## PaIr3 (space group P4/mmm), neutral Ir-on-Pa antisite, under +2.4% of biaxial strain in the (001) plane, 32-atom cell
AM05 results
density of states within about 0.4 eV of the Fermi level: 0.759 states/eV per atom

## ZrTa2C3 (space group P-3m1), Ti substituting for Ta, 1 in 8
PBEsol results
density of states within about 0.4 eV of the Fermi level: 0.280 states/eV per atom

## rock-salt NbC (space group No. 225), neutral carbon monovacancy (VC), supercell of 32 atoms
PBE results
density of states within about 0.4 eV of the Fermi level: 0.382 states/eV per atom

## monoclinic TaWSi₄ (space group No. 12)
PBEsol results
density of states within about 0.4 eV of the Fermi level: 0.246 states/eV per atom

## ZrTi3Si8 (space group C222), neutral Ti vacancy (10-fold site), 36-atom cell
revPBE results
density of states within about 0.4 eV of the Fermi level: 0.405 states/eV per atom

## monoclinic ordered TiMo₀.₅W₀.₅S₄ (space group No. 6)
GFN1-xTB (tight binding) results
remark: doubtful: it relaxed to a cell whose proportions differ from the given one's by over 8%
density of states within about 0.4 eV of the Fermi level: 0.546 states/eV per atom
shear modulus (Hill average): 23.49 GPa
Young's modulus (Hill average): 61.86 GPa
highest zone-centre vibration of the computed cell: 417.4 cm⁻¹
energy of mixing from TiMoS4 and TiWS4 in the R3m structure: -3.738 meV/atom
Poisson's ratio (Hill average): 0.317

## orthorhombic PdSi, neutral silicon antisite on the palladium site (SiPd), supercell of 32 atoms
PBE results
density of states within about 0.4 eV of the Fermi level: 0.323 states/eV per atom

## monoclinic ordered PtS₀.₅SeTe₀.₅ (space group No. 6), bismuth substitutional on selenium (BiSe) (site 1 of 2), doped with 25% bismuth
LDA results
density of states within about 0.4 eV of the Fermi level: 0.267 states/eV per atom

## CuTe, atomically thin sheet
PBE results
density of states within about 0.4 eV of the Fermi level: 0.392 states/eV per atom

## orthorhombic Pt₂Pd₄GeSi₂ (space group No. 38), nickel substitutional on platinum (NiPt) (4-fold site), 1-in-8 replacement
r2SCAN results
density of states within about 0.4 eV of the Fermi level: 0.211 states/eV per atom

## silver subfluoride (Ag₂F)
PBEsol results
density of states within about 0.4 eV of the Fermi level: 0.121 states/eV per atom

## orthorhombic Ti₂AlN (space group No. 63), neutral nitrogen monovacancy (VN), -0.5% biaxial strain in the (101̄0) plane of the ordered structure, 32-atom supercell
PBEsol results
density of states within about 0.4 eV of the Fermi level: 0.541 states/eV per atom

## hexagonal TaMo₃S₈ (space group No. 187), phosphorus substitutional on sulfur (PS) (site 4 of 4), 1-in-24 replacement
GFN1-xTB (tight binding) results
density of states within about 0.4 eV of the Fermi level: 0.365 states/eV per atom

## triclinic NbWS₄ (space group No. 1)
revPBE results
remark: doubtful
density of states within about 0.4 eV of the Fermi level: 0.420 states/eV per atom

## trigonal NbWSe₃Te (space group No. 156), antimony substitutional on selenium (SbSe) (site 2 of 3), 1-in-12 replacement
r²SCAN+D3(BJ) results
remark: doubtful: the average over energy may be far from the value at the Fermi level itself, and can even change the other way
density of states within about 0.4 eV of the Fermi level: 0.406 states/eV per atom

## CsCl-type LaHg, neutral mercury monovacancy (VHg), supercell of 32 atoms
r²SCAN+rVV10 results
remark: doubtful
density of states within about 0.4 eV of the Fermi level: 1.089 states/eV per atom

## Nb₂AlC MAX phase, neutral native niobium interstitial (Nbᵢ), supercell of 32 atoms
PBE results
density of states within about 0.4 eV of the Fermi level: 0.406 states/eV per atom

## monoclinic ordered Si₀.₅Sn₀.₅ (space group No. 8), neutral silicon monovacancy (VSi) (site 2 of 5), supercell of 30 atoms
PBEsol results
density of states within about 0.4 eV of the Fermi level: 0.228 states/eV per atom

## V2B3 (space group Cmcm)
PBEsol results
density of states within about 0.4 eV of the Fermi level: 0.396 states/eV per atom

## tetragonal Mg₂PdAg (space group No. 123), lithium substitutional on silver (LiAg), 1-in-8 replacement
r2SCAN results
density of states within about 0.4 eV of the Fermi level: 0.332 states/eV per atom

## rhombohedral Zr₆CN₃ (space group No. 146), neutral nitrogen monovacancy (VN) (site 1 of 3), supercell of 30 atoms
LDA results
density of states within about 0.4 eV of the Fermi level: 0.586 states/eV per atom

## tetragonal TiTaCo₆ (space group No. 123), molybdenum substitutional on tantalum (MoTa), 1-in-4 replacement
r2SCAN results
density of states within about 0.4 eV of the Fermi level: 0.846 states/eV per atom

## orthorhombic ordered Hf₀.₄Ti₀.₆N (space group No. 71), selenium substitutional on nitrogen (SeN) (next to 6 Ti), doped with 20% selenium
LAK results
density of states within about 0.4 eV of the Fermi level: 0.495 states/eV per atom

## WMo2CrN4 (space group P3m1), neutral Cr vacancy, 32-atom cell
PBEsol results
remark: doubtful
density of states within about 0.4 eV of the Fermi level: 0.455 states/eV per atom

## lautite (CuAsS), cobalt substitutional on copper (CoCu), 1-in-8 replacement
PBEsol results
density of states within about 0.4 eV of the Fermi level: 0.199 states/eV per atom
spin polarisation near the Fermi level: -40.38 %
net spin moment of the cell: 1.731 μB
largest spin moment on one atom: 1.393 μB

## trigonal Zr₆CN₅ (space group No. 164), neutral nitrogen monovacancy (VN) (site 2 of 3), supercell of 36 atoms
PBEsol results
density of states within about 0.4 eV of the Fermi level: 0.310 states/eV per atom

## WSiC2 (space group P3m1), N substituting for C (next to 4 Si), 1 in 16
LAK results
density of states within about 0.4 eV of the Fermi level: 0.325 states/eV per atom

## trigonal In₃AsSb₂ (space group No. 156), neutral antimony monovacancy (VSb) (site 1 of 2), supercell of 24 atoms
PBEsol results
remark: doubtful
density of states within about 0.4 eV of the Fermi level: 0.177 states/eV per atom

## V6GaSi (space group Pm-3), As substituting for Si, 1 in 4
PBE results
remark: doubtful
density of states within about 0.4 eV of the Fermi level: 1.258 states/eV per atom
spin polarisation near the Fermi level: -7.26 %
net spin moment of the cell: 3.972 μB

## ZrTi2PdSi4 (space group Pm)
PBE results
density of states within about 0.4 eV of the Fermi level: 0.623 states/eV per atom

## ZrTiTaN3 (space group P3m1), W substituting for Ta, 1 in 4
LDA results
density of states within about 0.4 eV of the Fermi level: 0.371 states/eV per atom

## tetragonal Si₃C (space group No. 115), antimony substitutional on silicon (SbSi) (next to 4 Si), doped with 8.33% antimony
r2SCAN results
density of states within about 0.4 eV of the Fermi level: 0.122 states/eV per atom